Calculated properties

formula & method & remark & dissociation energy at 0 K [eV] \\
\hline
the gas-phase dissociation Sr(OH)2⁺ → Sr(OH)⁺ + OH & ωB97M-V//ωB97X-D3(BJ) & not checked against measurements & 1.09 \\